Crystal & Space group & Functional & B0 [GPa] \\
\hline
KAg2SbS3 & #2 & DFT-r2SCAN & 27 \\